Calculations on amorphous boron silicon oxide (B$_{0.52}$Si$_{0.48}$O$_{1.74}$) with r²SCAN with HSE06's shift (remark: a learned potential made the glass) yield a computed Tauc gap of 8.07 eV and a refractive index at 633 nm of 1.477.